PET-OMat-S+D3(BJ) (machine-learned potential) run on Hf₂ZrS₆ (hafnium zirconium sulfide) [No. 12] finished: volume = 21.6 Å³/atom
PBE run on SnGeSi₄ [No. 156] finished: volume = 23.3 Å³/atom
PBEsol run on (0001)-oriented hcp rhodium surface [No. 194], slab thickness = 6.5 Å finished: work function = 5.40 eV; vs experiment: Rh (Fm-3m): work function = 4.98 eV (thermionic)
LDA run on rhombohedral Al4C3 [R-3m], (11-20) surface, 8.4 Å film finished: electron affinity = 3.97 eV
MACE-MPA-0 (machine-learned potential) run on Mg₂Zn₂TeSe₃ [No. 160] finished: volume = 27.2 Å³/atom
LDA run on GeIn2Te4 [R3m] finished: volume = 28.5 Å³/atom
MACE-MPA-0+D3(BJ) (machine-learned potential) run on CdMgZn₂O₄ (cadmium magnesium zinc oxide) [No. 38] finished: formation energy = -1.73 eV/atom
PBE run on zinc-blende CdSe [F-43m], neutral Cd vacancy, 32-atom cell (remark: doubtful: the moment doesn't fit the electron count, so bands are partly filled on this k-mesh) finished: theoretical widest gap near the Fermi level = 0.661 eV, theoretical gap between filled and empty levels = 0.000 eV; vs experiment: undoped CdSe (zincblende, F-43m): band gap = 1.7 eV (300 K)
PBEsol run on ScTi₃N₄ (scandium titanium nitride) [No. 65], point defect C_N (next to 1 Sc and 5 Ti), with 25% carbon finished: lattice constant a = 6.076 Å, lattice constant b = 8.590 Å, lattice constant c = 3.024 Å, mean distance from the doped site to its 6 nearest neighbours = 2.139 Å, change in volume per atom = 1.723 %
PBE run on (010)-oriented GeSi₃O₈ surface [No. 71], slab thickness = 9.1 Å finished: mean distance to the nearest neighbour = 1.761 Å, distance between the film's outermost nuclei = 8.462 Å, shortest distance between two atoms = 1.688 Å
PBE+D3(BJ) run on aluminum thiophosphate [No. 112] finished: lattice constant a = 5.680 Å, lattice constant c = 8.668 Å
r²SCAN run on KFeTe₂ (potassium iron telluride) [No. 15], point defect Cd_Fe, 1-in-8 doping, with +3% equibiaxial strain parallel to (010) (remark: doubtful: it includes the strain energy of another functional's geometry) finished: substitution energy = 0.14 eV